DFT results

Within DD-PBE0 on HSE06 geometries, an O dopant on a N site complexed with a Zr dopant on an Al site in w-AlN (charge 0, spin 1, about Cs symmetry, nucleus: Al with 1 O at 1.82 Å and 3 N at 1.85 to 1.88 Å, 3.21 Å from the atom with the most spin, mean of 2 alike) (remark: the ground state is unsure; the isotropic part lacks core polarization) is found to have a ²⁷Al isotropic hyperfine coupling constant of 5.16 MHz and an axial part b of the aluminum-27 hyperfine interaction (A∥ = A_iso + 2b) of 0.50 MHz.
Interstitial Ni in alpha-Al2O3 (R-3c, #167) (charge +1, spin 1/2, about Ci symmetry, nucleus: Al with 6 O at 1.84 to 1.99 Å, 3.68 Å from the atom with the most spin, mean of 2 alike) was studied in DD-PBE0 on HSE06 geometries (remark: the isotropic part lacks core polarization), where its ²⁷Al isotropic hyperfine coupling constant equals 3.22 MHz and its axial part b of the aluminum-27 hyperfine interaction (A∥ = A_iso + 2b) equals 0.60 MHz.